Calculated properties

Ca<sub>2</sub>In<sub>4</sub>O<sub>3</sub>S<sub>5</sub> (space group Cm, #8); r²SCAN (remark: doubtful: the cell and its end members may not have kept one structure); energy of mixing from CaIn2O4 and CaIn2S4 in the Fd-3m structure 62.77 meV/atom
Br<sub>4</sub>In<sub>2</sub>Se (space group I4/mmm, #139); rev-vdW-DF2; hole mass (harmonic mean over directions) 0.401 m_e; shear modulus (Hill average) 7.08 GPa; Young's modulus (Hill average) 18.28 GPa; elastic constant C11 29.74 GPa; elastic constant C12 8.61 GPa
AuCuNi<sub>2</sub> (space group Cmmm, #65); LAK; net magnetic moment 0.35 μB per atom
Pt<sub>2</sub>RhZn<sub>3</sub>Zr<sub>3</sub> (space group P-62m, #189); PET-OMAD-S (machine-learned potential); bulk modulus 150 GPa
Sb<sub>4</sub>Se<sub>7</sub>Sn (space group P-3m1, #164); r²SCAN (remark: doubtful: it includes the strain energy of another functional's geometry); formation energy -0.29 eV per atom
InMg<sub>2</sub>Sc (space group P4/mmm, #123); rVV10 (remark: without LO-TO splitting); highest zone-center phonon frequency 254 cm⁻¹
lanthanum aluminum germanide (space group P6/mmm, #191), on the lattice of LaGaGe; HSE06; density of states within about 0.2 eV of the Fermi level 0.228 states/eV per atom
Ga<sub>2</sub>SbSe<sub>4</sub> (space group I4/m, #87); PET-OMAD-S (machine-learned potential); formation energy -0.35 eV per atom
GaAl3Sb4 (space group P-4m2); r²SCAN; volume 29.3 Å³ per atom
AlNb<sub>6</sub>Re (space group Pm-3, #200); WC (remark: doubtful: it includes the strain energy of another functional's geometry); formation energy -0.20 eV per atom
Al<sub>4</sub>ScTa (space group F-43m, #216); BEEF-vdW; volume 16.7 Å³ per atom
Cd<sub>4</sub>SSe<sub>5</sub>Zn<sub>2</sub> (space group P3m1, #156); PBEsol; mean electron effective mass 0.07 electron masses
BaGe<sub>2</sub>NiRh (space group I-4m2, #119); SevenNet-l3i5 (machine-learned potential) (remark: doubtful: it relaxed to a cell whose proportions differ from the given one's by over 8%); lowest optical phonon at the zone centre (negative if imaginary) 68.32 cm⁻¹
LiPbRhTi (space group F-43m, #216), +0.5% uniaxial strain along [001]; MS-B86bl; energy relative to the unstrained cell 0.111 meV/atom; uniaxial stress, positive in tension 0.578 GPa
CdAs2 (space group I4122), +1.6% uniaxial strain along [001]; PBEsol (remark: without LO-TO splitting); highest zone-center phonon frequency 251 cm⁻¹
FeAuF6 (space group R-3), -0.8% biaxial strain in the (10-10) plane; N12-SX; largest spin moment on one atom 4.152 μB
CsZnBiF6 (space group P312), -1.5% biaxial strain in the (10-10) plane; evGW0@PBEsol; calculated smallest direct gap 8.068 eV
La4S2TeSeH4 (space group C2/m), +1.6% biaxial strain in the (001) plane; r²SCAN; lowest optical phonon at the zone centre (negative if imaginary) 79.69 cm⁻¹; mean electronic relative permittivity 7.241; long-wavelength refractive index (mean over directions) 2.691
CdHgSSe<sub>3</sub>Zn<sub>2</sub> (space group Cm, #8), +0.75% biaxial strain in the (001) plane; PET-OMat-S (machine-learned potential); lowest optical phonon at the zone centre (negative if imaginary) 28.21 cm⁻¹
AgAlCu (space group P-3m1, #164); HSE06 (remark: without LO-TO splitting); highest zone-center phonon frequency 270 cm⁻¹
InTi<sub>5</sub> (space group P-62m, #189), -0.5% biaxial strain in the (0001) plane; SevenNet-l3i5 (machine-learned potential); lowest optical phonon at the zone centre (negative if imaginary) 60.16 cm⁻¹
SnGe2 (space group P-3m1), +0.5% biaxial strain in the (0001) plane; HSE06; density of states within about 0.2 eV of the Fermi level 0.034 states/eV per atom; energy relative to the unstrained cell 0.568 meV/atom; mean in-plane stress, positive in tension 0.659 GPa
Al<sub>2</sub>InLi<sub>3</sub>S<sub>6</sub> (space group I-4, #82); PET-MAD-S 1.6 (machine-learned potential) (remark: without LO-TO splitting); highest zone-center phonon frequency 486 cm⁻¹
Cd<sub>2</sub>HgS<sub>4</sub>Zn (space group P3m1, #156); rMS-RPBEl; formation energy -0.44 eV per atom